CoPt2 (I41/amd)
functional: r2SCAN
total magnetic moment per atom: 0.94 μB per atom

InK2NaSb2 (Cmce), neutral V_Sb defect (9-fold site), relative to the pure elements, supercell of 24 atoms
functional: r2SCAN
E_form: 2.23 eV

Al3Ga2RuSc3 (P31m), neutral Ru_i defect, relative to the pure elements, supercell of 27 atoms
functional: PBEsol
E_form: 2.09 eV

AuBi2Ni (P-3m1)
functional: HSE06
calculated band gap Eg: 0.00 eV

Ir3P8Rh (P1)
functional: evGW0@r²SCAN
median ħω of optical transitions: 4.862 eV

Hf2Se3(010) (C2/c), 22.3 Å thick
functional: PBEsol
specific surface energy: 0.72 J/m^2

SiO2 (P1), Fe substituting for Si (site 4 of 4), 1 in 8
functional: r2SCAN
substitution energy: 6.34 eV

Sc3ZnN (R-3c), (10-10) surface, 3.5 Å film
functional: optB88-vdW
remark: doubtful: it includes the strain energy of another functional's geometry
specific surface energy: 1.87 J/m^2